ZnInGaO4 in R3m, Au on In's site, ordered model, charge +2, no free-carrier scattering, averaged over directions | r²SCAN + T-matrix and Boltzmann transport (remark: this method missed its lab check on dopants that give free carriers; the defect's scattering is probably a little low; the change in the bonds probably reaches beyond the atoms calculated; the real, disordered material conducts heat much less well) | lattice thermal conductivity at 300 K (1e17 defects/cm³) 24.8 W/(m K) | lattice thermal conductivity at 300 K (1e18 defects/cm³) 24.7 W/(m K) | lattice thermal conductivity at 300 K (1e19 defects/cm³) 24.2 W/(m K) | lattice thermal conductivity at 300 K (1e20 defects/cm³) 21.0 W/(m K) | lattice thermal conductivity at 300 K (1e21 defects/cm³) 12.5 W/(m K)
monoclinic HfO2 in P21/c, Be on Hf's site, charge -2, Be relaxed off the site, like an interstitial beside a vacancy, no free-carrier scattering, 1e20 defects/cm³, averaged over directions | HSE06 (partly with r²SCAN force constants) + T-matrix and Boltzmann transport (remark: the same calculation in r2SCAN missed its lab check on dopants that give free carriers; the host's anharmonic force constants fit less well than usual) | lattice thermal conductivity at 300 K (with only the defect's mass change) 12.2 W/(m K)
cubic BN in F-43m, C_B defect, charge state -1, off-center C, free-carrier scattering neglected | HSE06 (partly with r²SCAN force constants) + T-matrix and Boltzmann transport (remark: the same calculation in r2SCAN missed its lab check on dopants that give free carriers; the defect's scattering is probably a little low) | lattice thermal conductivity at 300 K (1e17 defects/cm³) 904 W/(m K) | lattice thermal conductivity at 300 K (1e18 defects/cm³) 893 W/(m K) | lattice thermal conductivity at 300 K (1e19 defects/cm³) 808 W/(m K) | lattice thermal conductivity at 300 K (1e20 defects/cm³) 500 W/(m K) | lattice thermal conductivity at 300 K (1e21 defects/cm³) 224 W/(m K)
4H-SiC, Sn_Si defect, 4H, hexagonal silicon site, neutral charge state, defect density 1e20 cm⁻³ | r²SCAN + T-matrix and Boltzmann transport (remark: this method missed its lab check) | lattice thermal conductivity at 300 K (perpendicular to c) 175 W/(m K) | lattice thermal conductivity at 300 K (along c) 152 W/(m K)